Simulation summary

According to PBEsol on HSE06 geometries, the N-Pt pair (N_Si–Pt_Si) in diamond cubic Si [#227] (charge 0, spin 1/2, about C1 symmetry, nucleus: Si with 4 Si at 2.35 to 2.37 Å, 3.83 Å from the atom with the most spin) (remark: this charge is never the stable one; the isotropic part lacks core polarization) has an A_iso(²⁹Si) of -33.6 MHz and a silicon-29 dipolar hyperfine coupling constant (A∥ − A_iso)/2 of -3.66 MHz.